DFT results

Task: estimate the PBEsol result for InTe [Pnnm] (remark: without LO-TO splitting).
Answer: highest optical phonon frequency at Γ 163 cm⁻¹